| compound | symmetry | case | method | remark | result | measured |
|---|---|---|---|---|---|---|
| SrCa2O3 | P-3m1 | - | PBEsol | - | elastic modulus C13 61.91 GPa; elastic modulus C33 200.1 GPa; elastic modulus C44 74.91 GPa; VRH Poisson's ratio 0.229; polycrystalline P-wave velocity 7.031 km s⁻¹; aggregate shear-wave velocity V_S 4.171 km s⁻¹ | - |
| Ag8As | I4/mmm | - | MACE-MPA-0 (machine-learned potential) | - | elastic modulus C44 35.04 GPa; VRH Poisson's ratio 0.375; polycrystalline P-wave velocity 3.417 km s⁻¹; aggregate shear-wave velocity V_S 1.529 km s⁻¹; elastic-constant Debye temperature T_D 195.6 K | - |
| NaLiBa2Nb4O12 | I4/mmm | - | SevenNet-l3i5 (machine-learned potential) | - | formation energy from the elements -2.57 eV per atom | - |
| monoclinic V6C5 (110) surface | C2/m | t_film = 4.2 Å | PET-MAD-S 1.6 (machine-learned potential) | - | surface formation energy 3.06 J m⁻² | - |
| CdO | - | (110)-oriented slab, ≈11 Å thick, Cd → Mg substitution at the outermost Cd sites | r2SCAN | - | E_vac − E_CBM 4.01 eV | - |
| Co2Pt2Ni3 | Cm | - | SevenNet-l3i5 (machine-learned potential) | - | volume 12.6 Å³ per atom | - |
| Zn2In2O5 | R3m | N-for-O substitution (site 5 of 5), substituted fraction x = 1/20 | HSE06 | - | computed largest gap near E_F 1.192 eV; computed ε(lowest unoccupied) − ε(highest occupied) 1.192 eV; total spin moment m_s of the cell 1 Bohr magnetons; maximum spin magnetic moment on a single atom 0.629 Bohr magnetons | Zn2In2O5 (phase not stated): band gap 2.9 eV (3.6e+20 carriers per cm³) |
| BaNb4O6 | P4/mmm | - | vdW-DF3-opt1 | - | DOS within ~0.4 eV of E_F 0.270 states/eV per atom | - |
| Sc6Ru5Fe | Immm | neutral Sc antisite on the Ru site (site 2 of 3), 24-atom simulation cell, with respect to the elemental phases | HSE06 | doubtful: it includes the strain energy of another functional's geometry | energy of formation 2.52 eV | - |
| MgHfO3 (10-11) surface | R-3 | t_film = 17.5 Å | HSE06 | - | VBM depth below vacuum 7.30 eV | - |
| Ti2In3 (100) surface | P4/m | t_film = 10.1 Å | HSE06 | - | DOS within ~0.2 eV of E_F 0.511 states/eV per atom | - |
| Ag6Al (001) surface | C2/m | t_film = 6.3 Å | mBEEF | - | DOS within ~0.2 eV of E_F 0.295 states/eV per atom | - |
| Ca2Pb4Te3Se3 | Pmmm | - | PBEsol | - | median energy of optical transitions 2.763 eV | - |
| MoInF6 | R-3 | W substituting for Mo, 1 in 4 | MS1 | doubtful: it includes the strain energy of another functional's geometry | energy of substitution 2.37 eV | - |
| LaVNiP2 (100) surface | I-4m2 | t_film = 7.6 Å | HSE06 | doubtful: it includes the strain energy of another functional's geometry | surface formation energy 1.08 J m⁻² | - |
| InAl2NP2 (100) surface | Imm2 | t_film = 3.8 Å | PBEsol | - | surface formation energy 0.75 J m⁻² | - |
| SrAgBiSe3 (010) surface | P2_1/m | t_film = 8.4 Å | HSE06 | - | computed VBM–CBM gap 2.02 eV | - |
| Ni3AgAl4 | P4/mmm | - | r2SCAN | - | volume 12.8 Å³ per atom | - |
| Ti5Mo | Cmmm | - | PBEsol | - | volume 16.3 Å³ per atom | - |
| ZrAuCu4 | F-43m | neutral Cu antisite on the Zr site, 24-site supercell | r2SCAN | - | average displacement of first-nearest-neighbor atoms away from the defect site -0.024 Å; largest displacement of a host atom 0.046 Å | - |
| MgCdTe2 | C2/m | (010) surface, 6.3 Å film | r2SCAN+D4+SOC | - | computed VBM–CBM gap 0.00 eV | - |
| ZrNbMn4 (10-10) surface | P-3m1 | t_film = 4.2 Å | r2SCAN | - | E_vac − E_F 3.66 eV | - |
| Ba3TaTi2O9 | P-3m1 | - | PBEsol+DMFT | - | largest long-lived d-shell local moment in the paramagnetic state 0.207 Bohr magnetons; highest instantaneous on-site magnetic moment of the d electrons 1.246 Bohr magnetons; quasi-particle mass in units of the bare band mass 1.340 | - |
| Zr5Fe4Co (110) surface | P4/mmm | t_film = 8.8 Å | PBEsol | - | surface formation energy 2.09 J m⁻² | - |
| ScVSb | Pnma | - | MACE-MPA-0 (machine-learned potential) | without LO-TO splitting | ω_max(Γ) 202 cm⁻¹ | - |
| Sc3CrS6 | R-3 | Br substituting for S, 4.17% Br | r2SCAN+rVV10 | - | total spin moment m_s of the cell 13 Bohr magnetons; maximum spin magnetic moment on a single atom 3.187 Bohr magnetons | - |
| NbPt2 (110) surface | Immm | t_film = 6.8 Å | r2SCAN+SOC | - | DOS within ~0.2 eV of E_F 0.580 states/eV per atom | - |
| Y3Ag3Si2Ge (10-10) surface | P-62m | t_film = 18.1 Å | vdW-DF | - | E_vac − E_F 2.49 eV | - |
| ZrSc3Co8Al4 | Pm-3m | - | r2SCAN | doubtful | spin polarization P close to the Fermi level 12.08 % | - |
| δ-Al3Ni2 | P-3m1 | Pb substituting for Al (11-fold site), 1 in 18 | r2SCAN | - | DOS within ~0.4 eV of E_F 0.257 states/eV per atom | - |
| Mg4Pd3Au (11-20) surface | R-3m | t_film = 4.5 Å | r2SCAN | - | E_vac − E_F 3.84 eV | - |
| Fe6CoPd5 (001) surface | Immm | t_film = 5.6 Å | PBEsol | - | DOS within ~0.2 eV of E_F 0.933 states/eV per atom; spin polarization P close to the Fermi level -65.38 %; maximum spin magnetic moment on a single atom 3.095 Bohr magnetons | - |